According to MACE-MPA-0 (machine-learned potential), orthorhombic Ba2 Hf1 O9 Sr1 Ti2 (Cmmm) (remark: doubtful: the cell and its end members may not have kept one structure) has a ΔE_mix vs. Cmmm Ba₂SrTi₃O₉ and Cmmm Ba₂SrHf₃O₉ of 9.200 meV/atom.